Simulation summary

## breaking of the silicon-silicon bond in Si(OH)3-SiH2SiH3 (a molecular model of silicon) by the F⁻ ion in water, with 3 extra explicit water molecules and 1 M etchant, via an associative route
PBE0-D3(BJ)/SMD//B3LYP-D4 results
remark: this method missed its lab check; the change with temperature is unreliable
log₁₀(k_TST/s⁻¹) per bond (80 °C, [etchant] = 1 M): 4.6

## Si3H8* scission to SiH3SiHSiH3* + H* on Si-terminated IrSi (011) (axis convention b < a < c) precovered by 7.6 Si nm⁻², surface cell area 1.57 nm²
rev-vdW-DF2 results
remark: not checked against measurements
energy of reaction with all species adsorbed separately: -1.12 eV